Q: What does r²SCAN+rVV10 give for BaAs [P6̄2m, no. 189]?
A: The ΔE(VB1–VB2) is 0.00 eV.

Q: What does r²SCAN+U give for TlNiCo₃O₈ [C2/m, no. 12]?
A: The heat of formation is -0.98 eV atom⁻¹.